Relaxed structures from a DFT study of Ge on Si's site next to interstitial Li in Si (Fd-3m)

They can include metastable forms, forms that only their symmetry keeps from distorting, and reference structures, such as a clean host or a free molecule. Many lattices were held, and may come from another functional. Learned potentials proposed many of the starting structures, and made any amorphous part.

A supercell with the defect (1 Ge, 1 Li and 63 Si atoms, charge +1), relaxed in r2SCAN:
65
Lattice="10.8884 0 0 0 0 10.8885 0 -10.8885 0" pbc="T T T"
Si 0.629 -10.152 0.625
Si 6.159 -4.797 0.648
Si 3.424 -2.057 0.64
Si 6.128 -10.204 0.675
Si 3.401 -7.483 0.682
Si 8.843 -7.482 0.677
Si 0.677 -4.766 0.681
Si 8.848 -2.04 0.682
Si 4.777 -8.837 2.03
Si 10.196 -8.83 2.043
Si 2.036 -6.125 2.036
Si 7.494 -6.13 2.044
Si 4.812 -3.448 1.997
Si 10.2 -3.412 2.036
Si 7.491 -0.67 2.031
Ge 1.992 -0.633 1.995
Si 3.425 -10.167 3.42
Si 8.849 -10.21 3.401
Si 0.681 -7.486 3.404
Si 6.125 -7.482 3.402
Si 3.4 -4.781 3.405
Si 8.842 -4.766 3.405
Si 0.64 -2.067 3.429
Li 3.401 -2.037 3.401
Si 6.146 -2.039 3.4
Si 2.036 -8.839 4.773
Si 7.496 -8.837 4.753
Si 4.77 -6.126 4.768
Si 10.198 -6.135 4.758
Si 1.989 -3.46 4.822
Si 7.488 -3.408 4.769
Si 10.2 -0.675 4.774
Si 4.816 -0.635 4.813
Si 0.677 -10.207 6.127
Si 3.399 -7.483 6.126
Si 8.844 -7.488 6.129
Si 6.125 -4.767 6.127
Si 3.4 -2.044 6.143
Si 8.842 -2.044 6.127
Si 6.162 -10.173 6.16
Si 0.638 -4.807 6.169
Si 4.76 -8.836 7.491
Si 10.208 -8.845 7.484
Si 2.047 -6.135 7.497
Si 7.486 -6.124 7.485
Si 4.77 -3.408 7.486
Si 10.197 -3.396 7.497
Si 2.036 -0.674 7.486
Si 7.495 -0.684 7.492
Si 3.402 -10.209 8.843
Si 8.843 -10.205 8.844
Si 0.674 -7.486 8.847
Si 6.126 -7.485 8.847
Si 3.4 -4.765 8.845
Si 8.843 -4.768 8.85
Si 0.681 -2.042 8.848
Si 6.125 -2.042 8.843
Si 2.052 -8.832 10.192
Si 7.488 -8.843 10.203
Si 4.76 -6.13 10.198
Si 10.208 -6.123 10.207
Si 2.037 -3.412 10.2
Si 7.495 -3.393 10.198
Si 4.777 -0.67 10.196
Si 10.197 -0.681 10.192

A supercell with the defect (1 Ge, 1 Li and 63 Si atoms, charge +1), relaxed in HSE06:
65
Lattice="10.8884 0 0 0 0 10.8885 0 -10.8885 0" pbc="T T T"
Si 0.624 -10.148 0.622
Si 6.159 -4.798 0.648
Si 3.424 -2.058 0.64
Si 6.129 -10.203 0.677
Si 3.402 -7.483 0.684
Si 8.842 -7.481 0.678
Si 0.678 -4.765 0.681
Si 8.848 -2.04 0.683
Si 4.778 -8.837 2.032
Si 10.195 -8.828 2.044
Si 2.037 -6.125 2.036
Si 7.494 -6.129 2.045
Si 4.812 -3.449 1.996
Si 10.201 -3.412 2.037
Si 7.491 -0.67 2.032
Ge 1.989 -0.63 1.992
Si 3.425 -10.171 3.42
Si 8.848 -10.21 3.402
Si 0.682 -7.487 3.405
Si 6.125 -7.482 3.403
Si 3.4 -4.782 3.406
Si 8.843 -4.766 3.405
Si 0.641 -2.067 3.431
Li 3.393 -2.046 3.391
Si 6.145 -2.042 3.399
Si 2.038 -8.84 4.773
Si 7.495 -8.837 4.754
Si 4.771 -6.126 4.769
Si 10.198 -6.135 4.758
Si 1.99 -3.461 4.821
Si 7.488 -3.408 4.769
Si 10.201 -0.674 4.775
Si 4.815 -0.641 4.807
Si 0.677 -10.207 6.128
Si 3.4 -7.483 6.127
Si 8.844 -7.488 6.13
Si 6.125 -4.767 6.128
Si 3.399 -2.045 6.141
Si 8.842 -2.043 6.127
Si 6.159 -10.176 6.158
Si 0.638 -4.807 6.17
Si 4.761 -8.836 7.49
Si 10.209 -8.844 7.485
Si 2.048 -6.134 7.496
Si 7.487 -6.123 7.485
Si 4.77 -3.407 7.486
Si 10.197 -3.395 7.497
Si 2.038 -0.673 7.486
Si 7.494 -0.683 7.491
Si 3.403 -10.209 8.845
Si 8.842 -10.204 8.843
Si 0.675 -7.484 8.848
Si 6.126 -7.486 8.847
Si 3.401 -4.764 8.846
Si 0.682 -2.041 8.848
Si 6.125 -2.041 8.843
Si 8.844 -4.767 8.85
Si 2.053 -8.83 10.192
Si 7.489 -8.842 10.204
Si 4.761 -6.13 10.198
Si 10.209 -6.122 10.207
Si 2.038 -3.412 10.2
Si 7.495 -3.392 10.199
Si 4.778 -0.67 10.197
Si 10.195 -0.681 10.191

A supercell with the defect (1 Ge, 1 Li and 63 Si atoms, charge +1), relaxed in PBEsol:
65
Lattice="10.8884 0 0 0 0 10.8885 0 -10.8885 0" pbc="T T T"
Si 0.627 -10.148 0.623
Si 6.162 -4.798 0.646
Si 3.423 -2.056 0.642
Si 6.128 -10.204 0.675
Si 3.402 -7.482 0.683
Si 8.842 -7.482 0.677
Si 0.678 -4.766 0.681
Si 8.849 -2.04 0.683
Si 4.777 -8.838 2.03
Si 10.195 -8.829 2.044
Si 2.037 -6.124 2.037
Si 7.495 -6.13 2.045
Si 4.814 -3.449 1.995
Si 10.202 -3.412 2.037
Si 7.49 -0.671 2.031
Ge 1.988 -0.63 1.993
Si 3.425 -10.17 3.42
Si 8.849 -10.211 3.401
Si 0.682 -7.486 3.404
Si 6.124 -7.482 3.401
Si 3.401 -4.778 3.406
Si 8.842 -4.765 3.405
Si 0.644 -2.068 3.43
Li 3.401 -2.035 3.4
Si 6.143 -2.039 3.4
Si 2.037 -8.841 4.773
Si 7.497 -8.837 4.751
Si 4.769 -6.126 4.768
Si 10.197 -6.136 4.757
Si 1.987 -3.463 4.825
Si 7.486 -3.408 4.768
Si 10.201 -0.676 4.774
Si 4.818 -0.633 4.814
Si 0.677 -10.208 6.127
Si 3.399 -7.484 6.125
Si 8.843 -7.489 6.13
Si 6.125 -4.767 6.128
Si 3.4 -2.044 6.139
Si 8.842 -2.044 6.126
Si 6.164 -10.17 6.162
Si 0.635 -4.81 6.173
Si 4.76 -8.835 7.491
Si 10.208 -8.846 7.484
Si 2.048 -6.136 7.498
Si 7.486 -6.124 7.485
Si 4.769 -3.408 7.485
Si 10.196 -3.395 7.498
Si 2.037 -0.674 7.485
Si 7.495 -0.685 7.492
Si 3.403 -10.21 8.843
Si 8.843 -10.205 8.843
Si 0.673 -7.486 8.848
Si 6.126 -7.486 8.847
Si 3.4 -4.764 8.846
Si 0.683 -2.042 8.848
Si 6.124 -2.042 8.842
Si 8.843 -4.769 8.85
Si 2.055 -8.831 10.191
Si 7.489 -8.843 10.203
Si 4.76 -6.13 10.198
Si 10.208 -6.122 10.207
Si 2.037 -3.412 10.202
Si 7.496 -3.391 10.198
Si 4.777 -0.67 10.197
Si 10.196 -0.682 10.191

A supercell with the defect (1 Ge, 1 Li and 63 Si atoms, charge +1), relaxed in RPBE:
65
Lattice="10.8884 0 0 0 0 10.8885 0 -10.8885 0" pbc="T T T"
Si 0.62 -10.141 0.615
Si 6.162 -4.799 0.645
Si 3.426 -2.06 0.64
Si 6.129 -10.204 0.676
Si 3.403 -7.483 0.684
Si 8.841 -7.48 0.677
Si 0.678 -4.766 0.681
Si 8.849 -2.04 0.683
Si 4.778 -8.838 2.031
Si 10.193 -8.827 2.044
Si 2.037 -6.124 2.036
Si 7.494 -6.13 2.046
Si 4.814 -3.451 1.995
Si 10.201 -3.413 2.037
Si 7.49 -0.671 2.032
Ge 1.985 -0.627 1.99
Si 3.429 -10.168 3.423
Si 8.849 -10.211 3.401
Si 0.683 -7.487 3.404
Si 6.124 -7.482 3.402
Si 3.401 -4.779 3.405
Si 8.842 -4.765 3.405
Si 0.641 -2.071 3.433
Li 3.4 -2.035 3.399
Si 6.143 -2.04 3.401
Si 2.037 -8.841 4.774
Si 7.497 -8.837 4.751
Si 4.769 -6.126 4.768
Si 10.197 -6.136 4.757
Si 1.989 -3.464 4.824
Si 7.487 -3.408 4.769
Si 10.201 -0.676 4.775
Si 4.819 -0.634 4.815
Si 0.677 -10.207 6.128
Si 3.399 -7.483 6.126
Si 8.844 -7.488 6.129
Si 6.125 -4.767 6.128
Si 3.4 -2.044 6.14
Si 8.842 -2.043 6.126
Si 6.164 -10.17 6.162
Si 0.635 -4.81 6.172
Si 4.759 -8.835 7.491
Si 10.208 -8.845 7.484
Si 2.048 -6.135 7.497
Si 7.486 -6.125 7.485
Si 4.769 -3.408 7.486
Si 10.196 -3.395 7.497
Si 2.037 -0.675 7.485
Si 7.495 -0.685 7.492
Si 3.403 -10.211 8.843
Si 8.842 -10.204 8.843
Si 0.674 -7.484 8.847
Si 6.126 -7.486 8.847
Si 3.401 -4.764 8.845
Si 8.844 -4.769 8.85
Si 0.683 -2.042 8.848
Si 6.125 -2.041 8.842
Si 2.055 -8.829 10.19
Si 7.488 -8.843 10.204
Si 4.76 -6.13 10.198
Si 10.208 -6.123 10.207
Si 2.037 -3.413 10.201
Si 7.496 -3.391 10.198
Si 4.778 -0.671 10.197
Si 10.194 -0.682 10.19
